Within DFT-PBEsol, PtPdSi (F-43m) is found to have an average DOS within approximately ±0.4 eV of the Fermi level of 0.414 states/eV per atom.
Within WC, CsGa7 (R-3m) (-1% [0001] uniaxial strain) is found to have an average DOS within approximately ±0.4 eV of the Fermi level of 0.190 states/eV per atom.
Within rev-vdW-DF2, Ge2Sc2Te5 (P3m1) is found to have an average DOS within approximately ±0.4 eV of the Fermi level of 0.221 states/eV per atom and a total energy with respect to the P-3m1 configuration with 29% unlike-atom pairs of -9.674 meV/atom.
W3MoTe8 (Pm) was studied in DFT-r2SCAN, where its average DOS within approximately ±0.4 eV of the Fermi level equals 0.264 states/eV per atom.
HfTaNb5N7 (Cm) was studied in DFT-PBE, where its average DOS within approximately ±0.4 eV of the Fermi level equals 0.350 states/eV per atom.
Hf2Al3C4 (P63/mmc) was studied in DFT-PBEsol, where its average DOS within approximately ±0.4 eV of the Fermi level equals 0.099 states/eV per atom.
Within DFT-PBEsol, IrPtCo2Cu2 (P3m1) (+0.5% [0001] uniaxial strain) is found to have an average DOS within approximately ±0.4 eV of the Fermi level of 1.016 states/eV per atom, a spin polarization near EF of -45.32 %, a highest spin moment of any atom of 1.740 Bohr magnetons, an E_strained − E_unstrained of 0.286 meV/atom and a uniaxial stress (tension positive) of 1.638 GPa.
Sn5CdO6 (Pmm2) (-0.5% biaxial strain in the (001) plane) was studied in DFT (LDA) (remark: doubtful), where its average DOS within approximately ±0.4 eV of the Fermi level equals 0.132 states/eV per atom.
Within DFT-r2SCAN, KFeF3 (P4/mmm) (under 1.5 GPa) (remark: doubtful) is found to have an average DOS within approximately ±0.4 eV of the Fermi level of 0.673 states/eV per atom.
Within DFT-r2SCAN, pyrite-type RhSe2 (Pa-3) is found to have an average DOS within approximately ±0.4 eV of the Fermi level of 0.667 states/eV per atom.
Co10NiIr (P3m1) was studied in DFT-r2SCAN, where its average DOS within approximately ±0.4 eV of the Fermi level equals 0.819 states/eV per atom, its spin polarization near EF equals -62.85 % and its highest spin moment of any atom equals 2.029 Bohr magnetons.
Within DFT-r2SCAN, Si8Ge3C3Sn2 (P3m1) (+2% uniaxial strain along [0001]) is found to have an average DOS within approximately ±0.4 eV of the Fermi level of 0.186 states/eV per atom, an E_strained − E_unstrained of 4.874 meV/atom and a uniaxial stress (tension positive) of 4.021 GPa.